Calculated properties

YScInN3 (space group Imm2, No. 44)
functional: revTPSS
remark: doubtful: it includes the strain energy of another functional's geometry
E_form: -1.16 eV atom⁻¹

chalcopyrite-type ZnSnSb2
functional: PBEsol
remark: doubtful: it includes the strain energy of another functional's geometry
E_form: -0.02 eV atom⁻¹

Li9Sn4 (space group P63/mmc)
functional: MACE-MPA-0 (machine-learned potential)
E_form: -0.38 eV atom⁻¹

HfVS4 (space group P-6m2, No. 187), ferromagnetic
functional: PBE+D3(BJ)
E_form: -1.16 eV atom⁻¹

SnSi7C8 (space group R3m)
functional: PET-OMAD-S+D3(BJ) (machine-learned potential)
E_form: -0.11 eV atom⁻¹

V3O2F4 (space group Pmn2_1, No. 31)
functional: PBE
E_form: -2.55 eV atom⁻¹

Mg2Zn3Te5 (space group R3m)
functional: PBE+D3(BJ)
remark: doubtful: it includes the strain energy of another functional's geometry
E_form: -0.53 eV atom⁻¹

BaCa2F6 (space group P-3m1, No. 164), ordering with P3m1 symmetry, 33% of pairs unlike
functional: PET-MAD-S 1.6+D3(BJ) (machine-learned potential)
E_form: -4.24 eV atom⁻¹

Nb4AsP3 (space group C2, No. 5)
functional: PBEsol
remark: doubtful: it includes the strain energy of another functional's geometry
E_form: -0.98 eV atom⁻¹

Ge5S3Te2 (space group R-3m, No. 166)
functional: vdW-DF-cx
E_form: -0.29 eV atom⁻¹

Sn2Te2SeS (space group Pm, No. 6)
functional: PW91
remark: doubtful: it includes the strain energy of another functional's geometry
E_form: -0.17 eV atom⁻¹

W2Ti2SSe7 (space group Pm, No. 6)
functional: LDA
E_form: -0.88 eV atom⁻¹